Simulation summary

Compound & System & Functional & Summed atomic spin populations Σρ_spin of the reactant 1 fragment \\
\hline
the reactant complex of the gas-phase abstraction CuCl + GeH3 → Cu + GeH3Cl & doublet & ωB97X-D3(BJ) & 0.29 \\